Simulation summary

Compound & Space group & Case & Functional & Remark & Result \\
\hline
InGaN$_{2}$ & #26 & (010) surface plane, 11.6 Å thick film & GGA-PBEsol & - & ionization energy 4.90 eV \\
La2Pd4InAl3 & C222 & neutral Pd vacancy (site 2 of 3), 30-atom cell & r2SCAN-L & - & density of states N(E) averaged over approximately E$_{F}$ ± 0.4 eV 0.631 states/eV per atom \\
MnFe$_{3}$PdNi & #6 & $\mathrm{Co_{Pd}}$ defect, 1/6 substitution & DFT-LDA & - & density of states N(E) averaged over approximately E$_{F}$ ± 0.4 eV 1.269 states/eV per atom; spin polarization near the Fermi level -27.88 % \\
LaYSeS & R3m & (11-20) surface, 12.1 Å film & r2SCAN+SOC & - & vacuum work function 2.34 eV \\
Mg$_{2}$Sc$_{2}$MnS$_{6}$ & - & (110)-oriented film, thickness t ≈ 10 Å (ordered-cell indices), Te substitution at the outermost S sites & HISS & - & magnetization M 0.45 μB/atom \\
WHfTe$_{4}$ & #8 & - & BEEF-vdW & - & density of states N(E) averaged over approximately E$_{F}$ ± 0.4 eV 0.696 states/eV per atom \\
Co$_{3}$Ni$_{2}$Al$_{5}$ & #123 & - & r2SCAN meta-GGA & - & length of lattice vector a 2.819 angstrom; length of lattice vector c 14.41 angstrom; density 6.222 g/cm³; ⟨d$_{NN}$⟩ 2.455 angstrom; closest atom–atom distance 2.444 angstrom \\
Ta2BSe2 & R-3m & sheet, 1 layer & DFT-LDA & - & vacuum work function 5.40 eV \\
In$_{3}$Al$_{2}$As$_{2}$Sb$_{3}$ & #160 & $\mathrm{Sn_{Sb}}$ defect (site 1 of 3), 16.7% Sn-doped & r2SCAN meta-GGA & - & length of lattice vector a 4.356 angstrom; length of lattice vector c 54.70 angstrom; mean dopant-site bond length (CN = 4) 2.817 angstrom; volume change per atom -0.389 % \\
La$_{3}$NiSi$_{3}$ & #44 & (010) surface plane, 4.3 Å thick film & r2SCAN+rVV10 & - & vacuum work function 2.96 eV \\
RhPO$_{5}$ & #15 & neutral $\mathrm{P_{i}}$ defect, 28-atom supercell & HSE06 hybrid DFT & - & density of states N(E) averaged over approximately E$_{F}$ ± 0.4 eV 0.002 states/eV per atom; total magnetic moment per cell 1 μB; largest local magnetic moment (spin contribution) 0.656 μB \\
LaAg$_{6}$Al$_{6}$ & #12 & - & r2SCAN meta-GGA & - & length of lattice vector a 10.86 angstrom; lattice constant b 9.175 angstrom; length of lattice vector c 5.359 angstrom \\
LiTlSe$_{2}$ & #122 & (110) surface plane, 6.3 Å thick film & vdW-DF3-opt1 & - & ionization energy 5.87 eV \\
Mn$_{3}$Co$_{5}$Ni$_{2}$ & #123 & (110) surface plane, 5.2 Å thick film & GGA-PBEsol & not the ground state & magnetization M 2.09 μB/atom \\
BaCaPb & P4/nmm & (001) surface, 8.4 Å film & r2SCAN meta-GGA & - & conduction band minimum below the vacuum level 1.63 eV \\
Zr$_{4}$Ru & #87 & (100) surface plane, 11.7 Å thick film & HSE06 hybrid DFT & - & vacuum work function 3.60 eV \\